| formula | symmetry | case | method | E_CBM − E_VBM of the bands used (HSE06+SOC) [eV] |
|---|---|---|---|---|
| Cu2ZnSiTeSe3 | Cm | - | r2SCAN's bands fitted to HSE06's (with spin-orbit coupling) | 1.31 |
| N2 O1 Sr3 Zn1 | P4/mmm, tetragonal | - | r2SCAN's bands fitted to HSE06's (with spin-orbit coupling) | 1.82 |
| O6 W1 Y2 | P2/c, monoclinic | - | r2SCAN's bands fitted to HSE06's (with spin-orbit coupling) | 4.88 |
| Hf1 O4 Sn1 | P2/c, monoclinic | temperature: 600, bands: hse06, carriers: electrons, doping: 19 | r2SCAN's bands fitted to HSE06's (with spin-orbit coupling) | 5.26 |
| As4 Be1 Ge2 Mg1 | I-4, tetragonal | temperature: 900, bands: hse06, carriers: electrons, doping: 19 | r2SCAN's bands fitted to HSE06's (with spin-orbit coupling) | 1.16 |
| O3 Rb2 Sn2 | R-3m, rhombohedral | - | r2SCAN's bands fitted to HSE06's (with spin-orbit coupling) | 1.65 |
| P2 Sr1 | P21/c, monoclinic | - | r2SCAN's bands fitted to HSE06's (with spin-orbit coupling) | 1.44 |
| Nb2 Se9 | P-1, triclinic | - | r2SCAN's bands fitted to HSE06's (with spin-orbit coupling) | 1.48 |
| Fe1 Sb1 Te1 | P21/c, monoclinic | - | r2SCAN's bands fitted to HSE06's (with spin-orbit coupling) | 0.72 |
| Be1 Hg4 In2 Te8 | I-4m2, tetragonal | - | r2SCAN's bands fitted to HSE06's (with spin-orbit coupling) | 0.90 |
| Ga2 S1 Si1 | I-42d, tetragonal | - | r2SCAN's bands fitted to HSE06's (with spin-orbit coupling) | 2.07 |
| Al1 As1 Ga1 P1 | R3m, rhombohedral | temperature: 600, bands: hse06, carriers: holes, doping: 19 | r2SCAN's bands fitted to HSE06's (with spin-orbit coupling) | 1.83 |
| Al2 Sn1 Te1 | I-42d, tetragonal | - | r2SCAN's bands fitted to HSE06's (with spin-orbit coupling) | 1.40 |
| orthorhombic MgGeN2 | Pna21, orthorhombic | - | r2SCAN's bands fitted to HSE06's (with spin-orbit coupling) | 4.15 |
| chalcopyrite ZnSnP2 | I-42d | - | r2SCAN's bands fitted to HSE06's (with spin-orbit coupling) | 1.71 |
| Al1 Cu2 In1 S2 Se2 | P1, triclinic | - | r2SCAN's bands fitted to HSE06's (with spin-orbit coupling) | 1.76 |